ordered Hf0.5Zr0.5O2 (space group Pc), Sc_Hf-F_O pair, polar orthorhombic phase, Hf and Zr in alternate (001) planes, charge -1, spin 1/2, on the O site with 2 Hf and 1 Zr at a mean 2.11 Å, about C1 symmetry, nucleus: Zr with 6 O at 2.08 to 2.27 Å and 1 F at 2.34 Å, with the most spin | HSE06 (remark: not checked against measurements; the sign means little, as η is near 1) | ⁹¹Zr nuclear quadrupole coupling constant (NQCC) -40.3 MHz | ηQ 0.96
monoclinic ZrO2 (space group P21/c), Sr_Zr center, charge -1, spin 1/2, about C1 symmetry, nucleus: Zr with 7 O at 1.98 to 2.34 Å, 2.11 Å from the atom with the most spin | DD-PBE0 on HSE06 geometries (remark: this charge is never the stable one) | ⁹¹Zr nuclear quadrupole coupling constant (NQCC) -42.5 MHz | integrated spin magnetization in the atom's Voronoi volume -0.013 electrons